{"compound": "surface reaction TiF₄* + AlCl₂* → AlCl₂F* + TiF₃* on the Al-terminated γ-TiAl(110) surface", "method": "rev-vdW-DF2", "Ti-F distance in the transition state (breaking bond) [Å]": 2.64, "F-Al distance in the transition state (forming bond) [Å]": 2.02, "magnitude of the transition state's imaginary frequency (rigid slab) [cm-1]": 86, "net Bader charge on the adsorbate in the transition state [e]": -2.68, "zero-point correction to the forward barrier [eV]": -0.02}
{"compound": "elementary step Ti(NH)F₂* → Ti(NH)F* + F* at the N/Ti-terminated (100) surface of TiN", "method": "rev-vdW-DF2", "Ti-F distance in the transition state (breaking bond) [Å]": 3.50, "magnitude of the transition state's imaginary frequency (rigid slab) [cm-1]": 13, "net Bader charge on the adsorbate in the transition state [e]": -0.51, "zero-point correction to the forward barrier [eV]": -0.02}